Computed values

## amorphous In-Ga-O with In:Ga = 1:2, In atom (bonded to 6 O; 2.46 Å from the defect) (the higher in coupling of 2 such) at interstitial H (charge +1; as a hydroxyl; nearest metals In at 2.5 Å, In at 2.5 Å, In at 2.7 Å, Ga at 2.7 Å and Ga at 2.7 Å)
LAK on r²SCAN geometries results
remark: such values missed their lab check, which had only other elements; a learned potential made the glass
nuclear quadrupole interaction constant C_Q(¹¹⁵In): -89 MHz

## amorphous oxide with a metal composition of In:Ga:Zn = 10:1:1, In atom (bonded to 6 O; 3.30 Å from the defect) at interstitial H (charge +1; as a hydroxyl; nearest metals In at 2.7 Å, In at 2.7 Å, In at 2.9 Å, Zn at 3.1 Å and In at 3.1 Å)
r2SCAN meta-GGA results
remark: such values missed their lab check, which had only other elements; a learned potential made the glass
nuclear quadrupole interaction constant C_Q(¹¹⁵In): -169 MHz
quadrupolar asymmetry: 0.85

## amorphous In-Ga-Zn oxide (In:Ga:Zn = 1:1:4), In atom (bonded to 5 O at 2.07 to 2.28 Å), defect-free, quenched sample 6
r2SCAN meta-GGA results
remark: such values missed their lab check, which had only other elements; a learned potential made the glass
nuclear quadrupole interaction constant C_Q(¹¹⁵In): -276 MHz
quadrupolar asymmetry: 0.30

## amorphous oxide with a metal composition of In:Ga:Zn = 5:1:3, In atom (bonded to 5 O; 2.81 Å from the defect) at interstitial H (charge -1; as a hydroxyl; nearest metals Zn at 2.5 Å, Zn at 2.8 Å, In at 2.8 Å, In at 2.8 Å and Zn at 2.8 Å)
HSE06 on r²SCAN geometries results
remark: such values missed their lab check, which had only other elements; a learned potential made the glass; it may ionize in a larger cell; metals trap two of the electrons, and in HSE06 such forms are almost never as stable as charge +1; includes a lasting rearrangement of the glass
nuclear quadrupole interaction constant C_Q(¹¹⁵In): -263 MHz

## amorphous oxide with a metal composition of In:Ga:Zn = 3:1:1, In atom (bonded to 5 O; 3.31 Å from the defect) at interstitial H (charge +1; as a hydroxyl; nearest metals In at 2.3 Å, In at 2.6 Å, In at 2.7 Å, In at 2.9 Å and In at 3.3 Å)
r2SCAN meta-GGA results
remark: such values missed their lab check, which had only other elements; a learned potential made the glass; includes a lasting rearrangement of the glass
nuclear quadrupole interaction constant C_Q(¹¹⁵In): 329 MHz
quadrupolar asymmetry: 0.24

## amorphous In-Ga-O with In:Ga = 1:5, In atom (with a share of the trapped electrons; neighbours O at 2.16, 2.16, 2.22 and 2.35 Å; nearest metal Ga at 2.66 Å; 5.17 Å from the defect) at interstitial H (charge -1; as a hydroxyl; nearest metals Ga at 2.5 Å, In at 2.7 Å, Ga at 2.7 Å, Ga at 2.9 Å and Ga at 2.9 Å)
HSE06 on r²SCAN geometries results
remark: such values missed their lab check, which had only other elements; a learned potential made the glass; metals trap two of the electrons, and in HSE06 such forms are almost never as stable as charge +1; the sign means little, as η is near 1
nuclear quadrupole interaction constant C_Q(¹¹⁵In): 334 MHz
quadrupolar asymmetry: 0.91

## amorphous In-Zn oxide (In:Zn = 1:2), In atom (bonded to 5 O; 2.91 Å from the defect) at interstitial H (charge -1; as H on metal; nearest metals Zn at 1.7 Å, Zn at 1.8 Å, In at 2.9 Å, Zn at 3.0 Å and Zn at 3.2 Å)
LAK on r²SCAN geometries results
remark: such values missed their lab check, which had only other elements; a learned potential made the glass; usually not the lowest form at this charge
nuclear quadrupole interaction constant C_Q(¹¹⁵In): -179 MHz

## amorphous In-Zn-O with In:Zn = 5:1, In atom (bonded to 6 O; 3.11 Å from the defect) at interstitial H (charge +1; as a hydroxyl; nearest metals In at 2.4 Å, In at 2.6 Å, Zn at 2.8 Å, In at 2.8 Å and In at 2.8 Å)
LAK on r²SCAN geometries results
remark: such values missed their lab check, which had only other elements; a learned potential made the glass
nuclear quadrupole interaction constant C_Q(¹¹⁵In): -181 MHz

## amorphous In-Zn-O with In:Zn = 1:3, In atom (bonded to 6 O; to 5 O without the defect; 2.70 Å from the defect) at interstitial H (charge -1; as a hydroxyl; nearest metals In at 2.6 Å, Zn at 2.7 Å, In at 2.7 Å, Zn at 2.9 Å and Zn at 2.9 Å)
LAK on r²SCAN geometries results
remark: such values missed their lab check, which had only other elements; a learned potential made the glass; it may ionize in a larger cell; metals trap two of the electrons, and in HSE06 such forms are almost never as stable as charge +1; includes a lasting rearrangement of the glass; the sign means little, as η is near 1
nuclear quadrupole interaction constant C_Q(¹¹⁵In): -178 MHz

## amorphous In-Ga-O with In:Ga = 3:1, In atom (neighbours O at 2.08, 2.09, 2.11, 2.19 and 2.26 Å; nearest metal In at 3.16 Å; 2.41 Å from the defect) at interstitial H (charge +1; as a hydroxyl; nearest metals In at 2.4 Å, In at 2.4 Å, In at 2.8 Å, In at 2.9 Å and In at 2.9 Å)
HSE06 on r²SCAN geometries results
remark: such values missed their lab check, which had only other elements; a learned potential made the glass
nuclear quadrupole interaction constant C_Q(¹¹⁵In): -231 MHz
quadrupolar asymmetry: 0.48

## amorphous In-Ga oxide (In:Ga = 2:1), In atom (bonded to 7 O; to 6 O without the defect; 2.78 Å from the defect) at interstitial H (charge -1; as a hydroxyl; nearest metals In at 2.6 Å, In at 2.8 Å, In at 2.8 Å, In at 2.8 Å and Ga at 2.8 Å)
HSE06 on r²SCAN geometries results
remark: such values missed their lab check, which had only other elements; a learned potential made the glass; metals trap two of the electrons, and in HSE06 such forms are almost never as stable as charge +1; includes a lasting rearrangement of the glass
nuclear quadrupole interaction constant C_Q(¹¹⁵In): 271 MHz

## amorphous oxide with a metal composition of In:Ga:Zn = 2:1:2, In atom (bonded to 6 O; to 5 O without the defect; 2.67 Å from the defect) at interstitial H (charge +1; as a hydroxyl; nearest metals Zn at 2.4 Å, In at 2.7 Å, In at 2.7 Å, In at 2.8 Å and Zn at 2.9 Å)
HSE06 on r²SCAN geometries results
remark: such values missed their lab check, which had only other elements; a learned potential made the glass
nuclear quadrupole interaction constant C_Q(¹¹⁵In): 209 MHz

## amorphous In-Ga-Zn oxide (In:Ga:Zn = 4:1:1), In atom (bonded to 6 O at 2.08 to 2.45 Å), defect-free, quenched sample 7
r2SCAN meta-GGA results
remark: such values missed their lab check, which had only other elements; a learned potential made the glass
nuclear quadrupole interaction constant C_Q(¹¹⁵In): -212 MHz
quadrupolar asymmetry: 0.28

## amorphous oxide with a metal composition of In:Ga:Zn = 2:3:1, In atom (with a share of the trapped electrons; neighbours O at 2.09, 2.27, 2.30, 2.46 and 2.50 Å; nearest metal In at 2.85 Å; 2.3 Å from the defect) at an O vacancy (charge 0; the missing O was bonded to 3 In and 1 Ga; nearest metals In at 1.7 Å, In at 2.3 Å, Ga at 2.5 Å, Ga at 2.8 Å and In at 2.8 Å)
LAK on r²SCAN geometries results
remark: such values missed their lab check, which had only other elements; a learned potential made the glass
nuclear quadrupole interaction constant C_Q(¹¹⁵In): -241 MHz
quadrupolar asymmetry: 0.75

## amorphous In-Zn-O with In:Zn = 2:1, In atom (bonded to 5 O; to 6 O without the defect; 2.70 Å from the defect) at an O vacancy (charge +2; the missing O was bonded to 4 In; nearest metals In at 2.4 Å, In at 2.4 Å, In at 2.7 Å, In at 2.9 Å and Zn at 3.6 Å)
LAK on r²SCAN geometries results
remark: such values missed their lab check, which had only other elements; a learned potential made the glass
nuclear quadrupole interaction constant C_Q(¹¹⁵In): 68 MHz

## amorphous In-Ga-Zn oxide (In:Ga:Zn = 2:1:3), In atom (bonded to 6 O; 2.65 Å from the defect) at interstitial H (charge +1; as a hydroxyl; nearest metals In at 2.5 Å, In at 2.7 Å, In at 2.8 Å, Zn at 2.9 Å and Zn at 3.1 Å)
HSE06 on r²SCAN geometries results
remark: such values missed their lab check, which had only other elements; a learned potential made the glass
nuclear quadrupole interaction constant C_Q(¹¹⁵In): 359 MHz

## non-crystalline In₂O₃, In atom (bonded to 5 O; to 6 O without the defect; 2.42 Å from the defect) at an O vacancy (charge +2; the missing O was bonded to 3 In; nearest metals In at 2.2 Å, In at 2.4 Å, In at 2.6 Å, In at 3.0 Å and In at 3.4 Å)
LAK on r²SCAN geometries results
remark: such values missed their lab check, which had only other elements; a learned potential made the glass
nuclear quadrupole interaction constant C_Q(¹¹⁵In): 229 MHz

## amorphous oxide with a metal composition of In:Ga:Zn = 3:2:1, In atom (with a share of the trapped electrons; neighbours O at 2.17, 2.18, 2.18 and 2.33 Å; nearest metal Ga at 2.68 Å; 1.81 Å from the defect) at an O vacancy (charge 0; the missing O was bonded to 1 In, 2 Ga and 1 Zn; nearest metals Ga at 1.8 Å, In at 1.8 Å, Zn at 2.5 Å, Ga at 2.5 Å and Ga at 3.5 Å)
r2SCAN meta-GGA results
remark: such values missed their lab check, which had only other elements; a learned potential made the glass
nuclear quadrupole interaction constant C_Q(¹¹⁵In): -216 MHz
quadrupolar asymmetry: 0.33

## amorphous In-Ga-O with In:Ga = 1:1, In atom (bonded to 5 O; 3.71 Å from the defect) at an O vacancy (charge +2; the missing O was bonded to 1 In and 2 Ga; nearest metals Ga at 1.8 Å, In at 1.9 Å, Ga at 2.9 Å, Ga at 3.2 Å and In at 3.7 Å)
HSE06 on r²SCAN geometries results
remark: such values missed their lab check, which had only other elements; a learned potential made the glass
nuclear quadrupole interaction constant C_Q(¹¹⁵In): 168 MHz

## non-crystalline InGaZnO₄, In atom (bonded to 6 O; 3.96 Å from the defect) at an O vacancy (charge +2; the missing O was bonded to 4 Zn; nearest metals Zn at 2.3 Å, Zn at 2.4 Å, Zn at 2.4 Å, Zn at 3.3 Å and Zn at 3.4 Å)
HSE06 on r²SCAN geometries results
remark: such values missed their lab check, which had only other elements; a learned potential made the glass
nuclear quadrupole interaction constant C_Q(¹¹⁵In): 175 MHz

## amorphous oxide with a metal composition of In:Ga:Zn = 1:4:1, In atom (bonded to 5 O; to 6 O without the defect; 3.43 Å from the defect) at interstitial H (charge -1; as H on metal; nearest metals Zn at 1.7 Å, In at 1.8 Å, Ga at 2.8 Å, Ga at 2.9 Å and Ga at 3.4 Å)
HSE06 on r²SCAN geometries results
remark: such values missed their lab check, which had only other elements; a learned potential made the glass; usually not the lowest form at this charge
nuclear quadrupole interaction constant C_Q(¹¹⁵In): -367 MHz

## amorphous In-Ga-Zn oxide (In:Ga:Zn = 1:2:1), In atom (with a share of the trapped electrons; neighbours O at 2.06, 2.14, 2.26 and 2.35 Å; nearest metal Ga at 2.60 Å; 3.8 Å from the defect) at interstitial H (charge -1; as a hydroxyl; nearest metals Zn at 2.3 Å, Zn at 2.4 Å, Zn at 2.6 Å, Ga at 2.8 Å and Ga at 3.5 Å)
HSE06 on r²SCAN geometries results
remark: such values missed their lab check, which had only other elements; a learned potential made the glass; metals trap two of the electrons, and in HSE06 such forms are almost never as stable as charge +1; includes a lasting rearrangement of the glass
nuclear quadrupole interaction constant C_Q(¹¹⁵In): -388 MHz
quadrupolar asymmetry: 0.58

## amorphous oxide with a metal composition of In:Ga:Zn = 3:1:2, In atom (bonded to 5 O; 2.58 Å from the defect) at an O vacancy (charge +2; the missing O was bonded to 3 In; nearest metals In at 2.5 Å, In at 2.6 Å, In at 3.0 Å, Zn at 3.2 Å and Zn at 3.4 Å)
HSE06 on r²SCAN geometries results
remark: such values missed their lab check, which had only other elements; a learned potential made the glass
nuclear quadrupole interaction constant C_Q(¹¹⁵In): -203 MHz